Simulation summary

| Crystal | Symmetry | Method | Remark | Highest zone-center phonon frequency [cm-1] |
|---|---|---|---|---|
| BeCuP | P6_3mc | DFT-PBEsol | without LO-TO splitting | 644 |